{"compound": "BeCdSSe", "space_group": "#156", "method": "GGA-PBEsol", "volume per atom [Å³/atom]": 20.5}
{"compound": "ScAgSe2", "space_group": "#12", "method": "HSE06", "calculated E_gap [eV]": 1.53}
{"compound": "Na2CoO2", "space_group": "R-3m", "method": "PBEsol+DMFT", "largest screened d-shell local moment in the paramagnetic phase [μ_B]": 2.899, "maximum instantaneous local moment of a d shell [μ_B]": 2.935}
{"compound": "LaCuSnS3", "space_group": "P21/m", "system": "+2% biaxial strain in the (001) plane, other dimensions held", "method": "GGA-PBEsol", "static dielectric constant κ": 22.3}
{"compound": "Cd5In2S8", "space_group": "#119", "method": "PET-OMAD-S (machine-learned potential)", "second-order elastic constant C44 [GPa]": 25.33, "highest Γ-point phonon frequency of the simulation cell [1/cm]": 317.8, "Poisson's ratio (Voigt–Reuss–Hill average)": 0.331, "polycrystalline longitudinal sound velocity [km s⁻¹]": 3.773, "transverse wave speed cT in a polycrystalline solid [km s⁻¹]": 1.895, "ΘD (elastic) [K]": 216.4}
{"compound": "TiPdB", "space_group": "#164", "method": "r²SCAN", "volume per atom [Å³/atom]": 12.1}
{"compound": "YLuSi2O7", "space_group": "#5", "method": "r2SCAN+D3(BJ)-ATM", "hole effective mass mh* harmonically averaged over directions [m0]": 2.533, "highest Γ-point phonon frequency of the simulation cell [1/cm]": 1092, "ΔH_mix relative to Y2Si2O7 (C2/m) and Lu2Si2O7 (C2/m) [meV/atom]": -0.582}
{"compound": "InGa2SbN4", "space_group": "#160", "method": "GGA-PBEsol", "frequency of the lowest Γ-point optical mode (negative values denote imaginary frequencies) [1/cm]": -33.44}